Compound & Space group & Case & Theory & Minimum optical phonon frequency ω_min at the Γ point (imaginary modes negative) [cm^-1] \\
\hline
Cd2Hg2SeS2Te & No. 6 & -2% uniaxial strain along [010] & PBEsol & 15.58 \\